Simulation summary

At the r2SCAN+rVV10, harmonic level, BeGeHf2Te (#187) (element: Ge) shows a single-axis r.m.s. atomic displacement √⟨u²⟩ of Ge at T = 298 K (r2SCAN with van der Waals correction) of 0.061 Å. According to r2SCAN+rVV10, harmonic, Be2Ge2Hf3Te2Zr (#187) (element: Ge) has a single-axis r.m.s. atomic displacement √⟨u²⟩ of Ge at T = 298 K (r2SCAN with van der Waals correction) of 0.061 Å.